DFT results

Formula; System; Theory; Remark; Result
isolated slab with 8 metal-atom layers built from bulk P42/nmc HfO₂ in the (100) orientation; hkl in the 3.6 × 3.6 × 5.2 Å cell setting, NH-for-O substitution at 1 per 37 Å² on each face; r2SCAN+rVV10; "not checked against measurements; the film left that phase as it relaxed, and what it became depends on the search"; "cation layer 1–2 spacing (surface layer = 1, avg. of both sides) 1.202 Å; cation layer 2–3 spacing (surface layer = 1, avg. of both sides) 2.442 Å; cation layer 3–4 spacing (surface layer = 1, avg. of both sides) 1.319 Å; cation layer 4–5 spacing (surface layer = 1, avg. of both sides) 2.350 Å"
free-standing (100) slab of polar orthorhombic (Pca21) Hf₀.₅Zr₀.₅O₂ with 6 cation layers; c as the polar axis, Hf layers alternating with Zr layers, each surface carrying 1 adsorbed H₂O per 26 Å²; r2SCAN+rVV10; not checked against measurements; "cation sublattice layer spacing L1–L2 (L1 at the positive face of the polarization P) 2.627 Å; cation sublattice layer spacing L2–L3 (L1 at the positive face of the polarization P) 2.633 Å; cation sublattice layer spacing L3–L4 (L1 at the positive face of the polarization P) 2.631 Å; cation sublattice layer spacing L4–L5 (L1 at the positive face of the polarization P) 2.635 Å; cation sublattice layer spacing L5–L6 (L1 at the positive face of the polarization P) 2.625 Å"
slab model of the monoclinic ZrO₂ (010) surface (P21/c, free-standing, 6 cation layers); 27 Å² surface cell, 3 H₂O added to each of the top and bottom faces; r2SCAN+rVV10; not checked against measurements; "cation layer 1–2 spacing (surface layer = 1, avg. of both sides) 2.623 Å; cation layer 2–3 spacing (surface layer = 1, avg. of both sides) 2.619 Å; cation layer 3–4 spacing (surface layer = 1, avg. of both sides) 2.617 Å"
free-standing (001)-cut slab of Pbca TiO₂ (brookite) containing 6 layers of metal atoms; indexed in a 9.2 × 5.4 × 5.1 Å basis, double-sided NH₃ adsorption, 2 per side per 50 Å² cell; r2SCAN+rVV10; not checked against measurements; "cation layer 1–2 spacing (surface layer = 1, avg. of both sides) 2.551 Å; cation layer 2–3 spacing (surface layer = 1, avg. of both sides) 2.570 Å; cation layer 3–4 spacing (surface layer = 1, avg. of both sides) 2.545 Å"